Simulation summary

| Compound | Symmetry | Case | Method | Remark | Result |
|---|---|---|---|---|---|
| ordered Ga₁.₅Al₀.₅NP | P3m1, trigonal | sulfur-on-nitrogen substitution (S_N) (next to 1 Al and 3 Ga), doped with 12.5% sulfur | DFT-PBEsol | - | lattice constant a 3.550 Å; lattice constant c 11.58 Å; mean distance from the doped site to its 4 nearest neighbours 2.393 Å; change in volume per atom 4.069 % |
| Pb₃ZrTi₂O₉ | P4mm, tetragonal | bismuth-on-lead substitution (Bi_Pb) (site 3 of 3), sublattice concentration 1/6 | TPSS | doubtful | net spin moment of the cell 0.156 μB; largest spin moment on one atom 0.105 μB |